Computed values

[rev-vdW-DF2//r2SCAN+rVV10] SiO₂(0001) (α-quartz) with a surface hydroxyl density of 9.7 nm⁻² in the form of geminal silanols, etch step (*O)2Si(OH)2 + HF(g) → (*O)2SiF(OH) + H2O(g) (HF replacing OH, with a neighbouring group of the surface as the proton's relay), 1.44 nm² supercell (remark: r2SCAN+rVV10 missed its lab check on barriers; a lower path may exist): forward activation barrier starting from the adsorbed reactant = 1.25 eV, energy of the TS referenced to the separated reactants = 0.71 eV, activation energy of the reverse reaction, measured from the adsorbed products = 1.07 eV
[ωB97M-V//r2SCAN+rVV10 with a CCSD(T) cluster correction] (2×1)-reconstructed Si(100) carrying one F on every dimer atom, etch step (*Si)SiF3 + HF(g) → *SiH + SiF4(g) (HF breaking the last Si-Si back bond; once the site has reacted with 2 F2; Ge in place of one of the site's Si neighbours), 1.18 nm² supercell (remark: r2SCAN+rVV10 missed its lab check on barriers): forward activation barrier starting from the adsorbed reactant = 1.77 eV, energy of the TS referenced to the separated reactants = 1.47 eV, activation energy of the reverse reaction, measured from the adsorbed products = 3.30 eV, largest cumulative energy rise from any state to a later one on the reaction and desorption pathway = 1.77 eV